DFT results

According to PBE, the rubidium copper bismuth chloride Rb2CuBiCl6 [No. 123] has a density of 3.576 g/cm^3, a mean nearest-neighbor separation of 2.777 angstrom, a unit cell dimension a of 5.391 angstrom, a unit-cell edge length c of 10.48 angstrom and a mean bond length between the Cu site and its 6 nearest neighbours of 2.635 angstrom.
At the PBE level, the bismuth ruthenium oxide BiRuO3 [No. 161] shows a density of 9.627 g/cm^3, a mean nearest-neighbor separation of 2.129 angstrom, a unit cell dimension a of 5.795 angstrom, a unit-cell edge length c of 12.74 angstrom and a mean bond length between the Ru site and its 6 nearest neighbours of 2.072 angstrom.
According to PBEsol, WS2 [I-42d] has a density of 6.503 g/cm^3, a mean nearest-neighbor separation of 2.261 angstrom, a unit cell dimension a of 5.183 angstrom, a unit-cell edge length c of 9.428 angstrom and a mean bond length between the W site and its 4 nearest neighbours of 2.261 angstrom. When WS2 (phase not stated) is measured, the density is 7.5 g/cm³ (hexagonal).
According to PBEsol, CsLiH2O2 [Pm] has a density of 3.178 g/cm^3, a mean nearest-neighbor separation of 1.450 angstrom, a unit cell dimension a of 4.773 angstrom, a lattice constant b of 3.697 angstrom, a unit-cell edge length c of 5.157 angstrom and a lattice angle β of the conventional cell of 93.20 deg.
According to rev-vdW-DF2, Ge2Ga2Se5 [No. 164] has a density of 5.645 g/cm^3, a mean nearest-neighbor separation of 2.652 angstrom, a unit cell dimension a of 3.837 angstrom, a unit-cell edge length c of 15.68 angstrom and an avg. 1NN shell distance (Se site) of 2.728 angstrom.
According to LDA, Sn5S4Se [No. 139] has a density of 5.620 g/cm^3, a mean nearest-neighbor separation of 2.839 angstrom, a unit cell dimension a of 4.061 angstrom, a unit-cell edge length c of 28.70 angstrom and a mean bond length between the Sn site and its 6 nearest neighbours of 2.871 angstrom.
At the PBEsol level, the magnesium mercury oxide MgHg7O8 [No. 156] shows a density of 9.781 g/cm^3, a mean nearest-neighbor separation of 2.132 angstrom, a unit cell dimension a of 3.510 angstrom, a unit-cell edge length c of 24.77 angstrom and a mean bond length between the Hg site and its 4 nearest neighbours of 2.244 angstrom.
According to PBEsol, the lithium lead strontium hydride Li2PbSrH6 [No. 123] has a density of 4.988 g/cm^3, a mean nearest-neighbor separation of 2.016 angstrom, a unit cell dimension a of 3.747 angstrom, a unit-cell edge length c of 7.463 angstrom and a mean bond length between the Pb site and its 12 nearest neighbours of 2.664 angstrom.